First-principles data

Within HSE06, a substitutional Bi impurity at the Ti site in tetragonal perovskite PbTiO3 is found to have a minimum Bi–O interatomic distance in charge state +1 of 1.99 Å, a magnitude of the Bi displacement from its lattice site for defect charge +1 of 0.15 Å, a minimum Bi–O interatomic distance in charge state -1 of 2.17 Å and a magnitude of the Bi displacement from its lattice site for defect charge -1 of 0.16 Å.